Relaxed structures from a DFT study of Si on Ga's site at the Ga core of the 90° Shockley partial in GaP (F-43m)

They can include metastable forms and reference structures, such as a clean host or a free molecule. Learned potentials proposed many of the starting structures, and made any amorphous part.

The defect in the dipole's cell (Ga287P288Si, charge +1), relaxed in r2SCAN:
576
Lattice="18.8726 -18.9398 0.0166 21.1277 18.9398 -0.0294 0 0 15.4207" pbc="T T T"
P 19.65 -16.174 0.013
Ga 21.857 -15.376 0.015
P 15.072 -13.01 0.009
P 21.748 -13.014 0.007
Ga 17.304 -12.218 0.009
P 10.559 -9.855 0.02
P 17.276 -9.853 0.007
Ga 19.506 -9.068 0.005
P 19.546 -6.704 0.005
P 26.163 -6.729 0.006
Ga 28.376 -5.966 0.021
Ga 8.264 -5.875 0.015
Ga 21.773 -5.914 0.003
P 28.439 -3.599 0.017
P 34.831 -3.646 -0.008
P 8.175 -3.512 0.012
P 21.899 -3.549 0.001
Ga 3.654 -2.755 0.012
Ga 17.499 -2.755 0.001
P 17.834 -0.405 0.001
Ga 1.046 0.399 0.014
Ga 7.585 0.383 0.043
P 34.08 2.716 0.003
P 20.335 2.76 -0.004
P 13.793 2.901 0.005
Ga 15.998 3.612 0.008
Ga 22.577 3.562 -0.007
Ga 36.307 3.567 -0.013
P 22.684 5.922 -0.002
P 29.432 5.866 0.033
P 16.076 5.953 0.006
Ga 18.283 6.723 -0.001
Ga 24.924 6.705 0.002
Ga 31.677 6.691 -0.001
P 11.671 9.052 -0.012
P 18.297 9.075 0.003
P 24.957 9.071 -0.002
Ga 13.882 9.815 0.025
Ga 20.507 9.868 -0.005
Ga 27.192 9.866 0.009
P 20.464 12.229 -0.01
P 27.165 12.236 -0.007
Ga 16.05 12.945 -0.007
Ga 22.679 13.02 -0.013
P 22.565 15.382 -0.023
Ga 18.122 16.15 -0.022
P 3.294 -0.399 0.065
Ga 29.416 3.477 0.088
P 13.852 12.159 0.069
Ga 30.659 -2.895 0.225
Ga 13.387 0.606 0.247
P 31.261 -0.601 0.749
Ga 11.159 0.57 1.325
P 33.327 -0.601 1.641
P 11.773 -3.428 1.788
P 16.324 -16.169 1.934
Ga 18.542 -15.368 1.937
P 18.427 -13.01 1.935
P 25.033 -12.974 1.909
Ga 13.913 -12.25 1.939
Ga 20.642 -12.22 1.931
P 13.909 -9.863 1.932
P 20.612 -9.861 1.93
P 27.226 -9.879 1.926
Ga 16.154 -9.067 1.936
Ga 22.823 -9.067 1.929
Ga 29.442 -9.143 1.927
P 29.431 -6.81 1.937
P 16.196 -6.694 1.94
P 22.857 -6.711 1.929
P 9.45 -6.629 1.937
Ga 18.443 -5.913 1.934
Ga 25.074 -5.941 1.927
Ga 11.711 -5.817 1.873
P 25.169 -3.579 1.922
P 4.824 -3.527 1.947
P 18.573 -3.548 1.938
Ga 33.749 -2.923 1.932
Ga 27.381 -2.824 1.937
Ga 14.125 -2.701 1.904
Ga 20.821 -2.748 1.925
P 27.707 -0.464 1.867
P 21.146 -0.395 1.907
Ga 23.411 0.405 1.857
Ga 37.749 0.412 1.892
P 4.093 2.765 1.932
P 17.042 2.76 1.927
P 23.698 2.759 1.91
P 10.523 2.866 1.887
Ga 32.838 3.437 1.931
Ga 25.978 3.524 1.919
Ga 6.253 3.629 1.867
Ga 19.259 3.557 1.927
Ga 12.725 3.685 1.927
P 32.793 5.841 1.919
P 19.363 5.918 1.927
P 26.055 5.898 1.924
P 12.771 6.005 1.921
Ga 8.36 6.723 1.855
Ga 14.993 6.722 1.934
Ga 21.583 6.717 1.926
P 21.615 9.08 1.925
P 28.335 9.068 1.937
Ga 17.191 9.846 1.933
Ga 23.841 9.874 1.924
P 17.148 12.199 1.931
P 23.812 12.241 1.918
Ga 19.346 13.002 1.92
Ga 26.041 13.046 1.922
P 19.231 15.361 1.906
Ga 21.424 16.168 1.903
P 21.101 18.53 1.903
Ga 9.44 -9.026 1.951
Ga 31.627 -6.059 2.04
Ga 7.057 -2.687 1.98
P 14.635 -0.382 1.978
Ga 4.438 0.404 1.978
Ga 16.836 0.396 1.952
Ga 28.311 6.676 1.965
P 14.986 9.061 1.95
P 6.726 -0.325 2.094
P 30.49 2.656 2.067
P 31.586 -3.721 2.173
Ga 29.859 0.366 2.377
P 11.329 -0.36 3.536
Ga 26.601 0.384 3.746
Ga 34.296 0.388 3.715
Ga 26.114 -9.116 3.847
P 12.815 -6.631 3.833
Ga 24.12 -2.769 3.846
Ga 10.754 -2.658 3.769
P 24.395 -0.411 3.82
P 36.592 -0.415 3.759
Ga 1.065 0.403 3.838
P 34.051 2.738 3.837
P 13.754 2.759 3.819
P 7.351 2.918 3.827
Ga 22.591 3.558 3.843
Ga 36.3 3.554 3.824
Si 9.477 3.659 3.766
P 9.468 5.925 3.793
P 22.697 5.924 3.848
Ga 24.938 6.715 3.85
P 24.977 9.09 3.848
P 20.457 12.217 3.847
P 27.219 12.292 3.846
Ga 22.67 13.011 3.843
P 22.55 15.371 3.832
Ga 18.12 16.168 3.825
P 19.652 -16.174 3.862
Ga 21.854 -15.372 3.865
P 15.068 -13.022 3.861
P 21.742 -13.018 3.86
Ga 17.302 -12.226 3.86
Ga 23.939 -12.221 3.853
P 10.559 -9.863 3.873
P 17.277 -9.862 3.86
P 23.906 -9.874 3.855
Ga 19.506 -9.074 3.858
Ga 12.793 -9.024 3.853
P 26.119 -6.777 3.855
P 19.548 -6.711 3.857
Ga 28.337 -6.092 3.863
Ga 15.082 -5.873 3.865
Ga 21.772 -5.916 3.855
Ga 8.337 -5.775 3.872
P 28.33 -3.771 3.851
P 21.894 -3.555 3.851
P 34.836 -3.625 3.877
P 15.182 -3.502 3.874
P 8.357 -3.358 3.873
Ga 3.631 -2.766 3.863
Ga 17.475 -2.74 3.864
P 3.292 -0.406 3.86
P 17.83 -0.391 3.913
Ga 13.54 0.378 3.895
Ga 20.086 0.403 3.865
P 27.075 2.715 3.871
P 20.349 2.761 3.851
Ga 15.964 3.547 3.852
P 16.05 5.907 3.86
P 29.427 5.86 3.918
Ga 11.691 6.728 3.85
Ga 18.264 6.696 3.854
Ga 31.679 6.68 3.855
P 11.653 9.061 3.857
P 18.287 9.053 3.855
Ga 13.881 9.792 3.886
Ga 20.498 9.856 3.852
Ga 27.218 9.902 3.858
P 13.863 12.13 3.926
Ga 16.045 12.956 3.865
Ga 29.401 3.471 3.985
Ga 30.445 -2.924 4.103
Ga 7.739 0.567 4.078
P 29.878 -0.616 4.646
Ga 9.943 0.562 5.149
P 27.802 -0.607 5.513
P 10.486 2.855 5.615
P 33.419 -0.466 5.69
Ga 37.725 0.401 5.698
Ga 12.731 3.593 5.733
P 21.114 18.54 5.732
P 16.303 -16.176 5.783
Ga 18.53 -15.379 5.788
P 18.419 -13.018 5.79
P 25.033 -12.977 5.793
Ga 13.947 -12.212 5.789
Ga 20.636 -12.228 5.79
P 20.604 -9.868 5.788
P 27.227 -9.878 5.765
P 13.926 -9.839 5.778
Ga 16.167 -9.058 5.786
Ga 22.816 -9.076 5.782
Ga 29.437 -9.122 5.805
Ga 9.44 -9.029 5.8
P 29.43 -6.786 5.81
P 16.208 -6.693 5.781
P 22.845 -6.722 5.784
P 9.45 -6.633 5.797
Ga 25.062 -5.966 5.783
Ga 18.452 -5.913 5.784
Ga 11.708 -5.821 5.781
P 18.583 -3.552 5.781
P 25.135 -3.613 5.782
P 4.802 -3.55 5.783
P 11.763 -3.427 5.777
Ga 27.343 -2.916 5.762
Ga 20.829 -2.753 5.781
Ga 33.73 -2.832 5.789
Ga 7.02 -2.694 5.778
Ga 14.088 -2.682 5.824
P 6.484 -0.368 5.842
P 21.156 -0.401 5.787
Ga 4.289 0.397 5.814
Ga 16.69 0.401 5.836
Ga 23.387 0.416 5.766
P 4.086 2.768 5.767
P 17.025 2.755 5.785
P 23.682 2.768 5.779
Ga 19.254 3.547 5.777
Ga 32.92 3.545 5.804
Ga 6.258 3.624 5.799
Ga 25.946 3.552 5.774
P 12.758 5.938 5.77
P 19.359 5.911 5.781
P 26.045 5.917 5.785
P 32.842 5.912 5.781
Ga 8.362 6.718 5.755
Ga 14.976 6.698 5.79
Ga 21.583 6.707 5.776
Ga 28.297 6.701 5.82
P 14.98 9.043 5.809
P 21.613 9.071 5.777
P 28.33 9.083 5.793
Ga 17.189 9.83 5.783
Ga 23.84 9.863 5.776
P 17.154 12.181 5.782
P 23.805 12.228 5.769
Ga 19.346 13.007 5.772
Ga 26.032 13.029 5.768
P 19.231 15.37 5.757
Ga 21.426 16.176 5.758
Ga 31.636 -6.048 5.866
P 31.604 -3.706 5.949
P 14.394 -0.329 5.949
P 30.685 2.703 5.926
Ga 31.283 0.409 6.231
P 9.795 -0.356 7.361
Ga 10.405 -2.663 7.608
P 24.547 -0.409 7.633
Ga 26.851 0.388 7.584
Ga 34.533 0.374 7.57
Ga 9.476 3.644 7.627
P 19.652 -16.174 7.713
Ga 21.858 -15.376 7.714
P 15.072 -13.01 7.72
P 21.749 -13.015 7.715
Ga 17.305 -12.218 7.721
Ga 23.939 -12.186 7.716
P 10.559 -9.855 7.731
P 17.276 -9.853 7.718
P 23.921 -9.839 7.709
Ga 19.506 -9.068 7.717
Ga 26.14 -9.083 7.699
Ga 12.802 -9.048 7.71
P 12.842 -6.67 7.689
P 19.545 -6.704 7.717
P 26.162 -6.728 7.708
Ga 28.376 -5.966 7.731
Ga 8.266 -5.871 7.725
Ga 15.102 -5.9 7.712
Ga 21.773 -5.914 7.714
P 28.439 -3.598 7.726
P 34.831 -3.646 7.702
P 8.177 -3.506 7.72
P 15.229 -3.539 7.709
P 21.898 -3.549 7.712
Ga 3.654 -2.754 7.722
Ga 17.5 -2.755 7.713
Ga 24.128 -2.757 7.704
P 17.838 -0.406 7.715
P 36.737 -0.421 7.658
Ga 1.05 0.399 7.721
Ga 20.068 0.404 7.697
P 27.111 2.734 7.677
P 34.081 2.716 7.713
P 7.332 2.775 7.697
P 20.336 2.76 7.709
P 13.793 2.883 7.694
Ga 15.995 3.606 7.704
Ga 22.577 3.563 7.705
Ga 36.307 3.567 7.697
P 16.075 5.948 7.718
P 22.685 5.923 7.709
P 29.432 5.866 7.744
P 9.469 5.975 7.666
Ga 11.681 6.719 7.697
Ga 18.282 6.721 7.71
Ga 24.925 6.706 7.713
Ga 31.677 6.691 7.71
P 11.671 9.053 7.702
P 18.297 9.074 7.713
P 24.958 9.073 7.709
Ga 13.882 9.814 7.739
Ga 20.507 9.868 7.705
Ga 27.193 9.868 7.72
P 20.465 12.229 7.7
P 27.167 12.239 7.703
Ga 16.049 12.945 7.704
Ga 22.68 13.021 7.697
P 22.566 15.382 7.686
Ga 18.122 16.15 7.688
P 3.299 -0.398 7.773
Ga 7.59 0.389 7.755
Ga 29.415 3.477 7.799
P 13.852 12.159 7.779
Ga 30.659 -2.895 7.935
Ga 13.392 0.578 7.945
P 31.261 -0.601 8.459
Ga 11.168 0.581 9.006
P 33.327 -0.599 9.351
P 11.77 -3.42 9.496
P 10.555 2.829 9.523
P 16.328 -16.168 9.642
Ga 18.547 -15.368 9.644
P 18.429 -13.011 9.644
P 25.041 -12.98 9.623
Ga 13.914 -12.249 9.649
Ga 20.645 -12.223 9.643
P 13.91 -9.863 9.644
P 20.614 -9.863 9.64
P 27.221 -9.861 9.626
Ga 16.155 -9.066 9.648
Ga 22.826 -9.068 9.641
Ga 29.441 -9.138 9.641
P 29.433 -6.805 9.646
P 22.858 -6.711 9.639
P 9.45 -6.626 9.648
Ga 18.443 -5.912 9.647
Ga 25.076 -5.943 9.635
Ga 11.709 -5.81 9.583
P 25.17 -3.58 9.631
Ga 33.75 -2.921 9.643
Ga 27.382 -2.825 9.647
Ga 14.124 -2.696 9.615
Ga 20.821 -2.748 9.637
P 27.708 -0.464 9.578
P 21.145 -0.395 9.62
Ga 23.41 0.404 9.569
Ga 37.752 0.413 9.601
P 4.073 2.763 9.629
P 17.032 2.761 9.635
P 23.697 2.758 9.623
Ga 32.839 3.438 9.642
Ga 25.977 3.524 9.63
Ga 6.237 3.615 9.605
Ga 19.251 3.557 9.636
Ga 12.716 3.673 9.61
P 32.794 5.841 9.629
P 19.361 5.917 9.638
P 26.055 5.898 9.635
P 12.768 5.998 9.638
Ga 8.365 6.744 9.592
Ga 14.985 6.72 9.645
Ga 21.582 6.716 9.636
P 21.614 9.08 9.635
P 28.335 9.069 9.648
Ga 17.192 9.846 9.642
Ga 23.84 9.874 9.635
P 17.15 12.199 9.641
P 23.811 12.24 9.628
Ga 19.347 13.003 9.629
Ga 26.04 13.046 9.633
P 19.232 15.362 9.616
Ga 21.425 16.17 9.612
P 21.105 18.531 9.612
Ga 9.44 -9.024 9.661
P 16.196 -6.693 9.653
P 4.824 -3.527 9.657
P 18.572 -3.547 9.652
Ga 7.056 -2.685 9.688
P 14.638 -0.38 9.693
Ga 4.447 0.406 9.687
Ga 16.836 0.397 9.665
Ga 28.311 6.677 9.675
P 14.988 9.061 9.661
Ga 31.629 -6.056 9.75
P 6.735 -0.328 9.806
P 30.491 2.656 9.777
P 31.587 -3.718 9.883
Ga 29.859 0.366 10.087
P 11.312 -0.347 11.234
Ga 34.299 0.39 11.425
P 12.813 -6.626 11.543
Ga 10.751 -2.642 11.478
P 24.395 -0.413 11.531
P 36.595 -0.412 11.469
Ga 1.07 0.404 11.548
Ga 26.602 0.383 11.457
P 34.054 2.739 11.547
P 13.739 2.765 11.526
P 7.285 2.886 11.546
Ga 36.305 3.555 11.534
Ga 9.478 3.656 11.483
P 9.472 5.994 11.505
P 22.551 15.371 11.542
Ga 18.123 16.171 11.535
P 19.65 -16.174 11.573
Ga 21.853 -15.376 11.576
P 15.069 -13.021 11.571
P 21.745 -13.02 11.57
Ga 17.303 -12.227 11.571
Ga 23.945 -12.225 11.564
P 10.559 -9.862 11.583
P 17.279 -9.863 11.57
P 23.909 -9.875 11.565
Ga 19.509 -9.075 11.568
Ga 26.115 -9.111 11.558
Ga 12.793 -9.021 11.563
P 26.119 -6.774 11.565
P 19.549 -6.712 11.568
Ga 28.338 -6.09 11.573
Ga 15.08 -5.869 11.577
Ga 21.774 -5.917 11.565
Ga 8.336 -5.772 11.582
P 28.331 -3.77 11.562
P 21.895 -3.556 11.562
P 34.84 -3.619 11.587
P 15.177 -3.497 11.588
P 8.356 -3.357 11.583
Ga 3.632 -2.765 11.573
Ga 24.121 -2.772 11.557
Ga 17.471 -2.737 11.577
P 3.297 -0.405 11.569
P 17.825 -0.388 11.629
Ga 13.524 0.387 11.6
Ga 20.082 0.404 11.578
P 27.075 2.714 11.582
P 20.341 2.762 11.562
Ga 15.948 3.546 11.56
Ga 22.586 3.557 11.554
P 16.047 5.906 11.57
P 22.695 5.924 11.559
P 29.427 5.86 11.628
Ga 11.674 6.75 11.559
Ga 18.26 6.696 11.564
Ga 24.936 6.714 11.56
Ga 31.679 6.681 11.565
P 11.668 9.082 11.567
P 18.286 9.053 11.566
P 24.976 9.089 11.558
Ga 13.889 9.806 11.595
Ga 20.497 9.856 11.562
Ga 27.217 9.902 11.568
P 13.87 12.141 11.636
P 20.457 12.217 11.557
P 27.218 12.292 11.556
Ga 16.05 12.963 11.575
Ga 22.67 13.011 11.553
Ga 29.401 3.471 11.695
Ga 30.445 -2.922 11.813
Ga 7.726 0.578 11.808
P 29.878 -0.614 12.356
Ga 9.944 0.576 12.879
P 27.803 -0.607 13.224
P 33.42 -0.465 13.4
Ga 37.727 0.403 13.409
P 10.523 2.821 13.407
Ga 8.369 6.736 13.439
P 21.116 18.542 13.442
P 16.306 -16.175 13.496
Ga 18.533 -15.379 13.502
P 18.42 -13.018 13.501
P 25.04 -12.979 13.502
Ga 13.947 -12.211 13.499
Ga 20.638 -12.23 13.499
P 20.607 -9.869 13.499
P 27.223 -9.862 13.485
P 13.926 -9.838 13.488
Ga 16.168 -9.057 13.495
Ga 22.819 -9.076 13.491
Ga 29.437 -9.117 13.511
Ga 9.439 -9.029 13.51
P 29.432 -6.782 13.521
P 16.208 -6.692 13.491
P 22.847 -6.722 13.495
P 9.448 -6.632 13.507
Ga 25.064 -5.969 13.496
Ga 18.452 -5.912 13.494
Ga 11.705 -5.815 13.49
P 4.799 -3.555 13.494
P 18.582 -3.552 13.491
P 25.136 -3.615 13.494
P 11.756 -3.422 13.489
Ga 27.344 -2.916 13.473
Ga 20.829 -2.753 13.491
Ga 33.732 -2.83 13.499
Ga 7.017 -2.702 13.491
Ga 14.078 -2.674 13.537
P 21.156 -0.401 13.497
Ga 4.288 0.397 13.528
Ga 16.676 0.406 13.549
Ga 23.386 0.415 13.477
P 4.065 2.766 13.491
P 17.012 2.759 13.498
P 23.68 2.767 13.488
Ga 19.244 3.547 13.489
Ga 32.922 3.545 13.513
Ga 6.239 3.615 13.487
Ga 12.721 3.584 13.457
Ga 25.945 3.551 13.484
P 12.756 5.936 13.471
P 19.357 5.911 13.491
P 26.044 5.917 13.495
P 32.843 5.912 13.49
Ga 14.968 6.698 13.498
Ga 21.58 6.706 13.486
Ga 28.297 6.701 13.53
P 14.982 9.044 13.519
P 21.611 9.07 13.488
P 28.33 9.083 13.503
Ga 17.189 9.831 13.493
Ga 23.838 9.861 13.486
P 17.155 12.183 13.492
P 23.802 12.225 13.479
Ga 19.347 13.008 13.482
Ga 26.029 13.026 13.478
P 19.232 15.371 13.467
Ga 21.427 16.177 13.468
Ga 31.637 -6.044 13.575
P 6.476 -0.385 13.562
P 30.686 2.704 13.636
P 31.605 -3.703 13.66
P 14.374 -0.318 13.662
Ga 31.283 0.409 13.941
P 9.793 -0.365 15.096
Ga 10.401 -2.668 15.33
P 24.548 -0.409 15.343
Ga 26.852 0.388 15.294
Ga 34.533 0.374 15.281
Ga 9.473 3.641 15.337
Ga 23.938 -12.184 15.411
P 23.921 -9.838 15.421
Ga 26.14 -9.085 15.416
Ga 12.801 -9.048 15.419
P 12.841 -6.669 15.397
Ga 15.101 -5.899 15.421
P 15.228 -3.537 15.417
Ga 24.129 -2.757 15.414
P 36.737 -0.421 15.368
Ga 20.066 0.404 15.406
P 27.111 2.734 15.386
P 7.329 2.771 15.394
P 9.468 5.973 15.362
Ga 11.68 6.718 15.393
